Computed values

According to PBEsol + transition-state theory with r2SCAN vibrations, a Si-site vacancy in PdSi (Pnma) (remark: the same calculation in r2SCAN missed its lab check on diffusion in compounds) has a base-10 logarithm of the c-axis defect diffusivity in cm²/s at 300 °C of -12.1.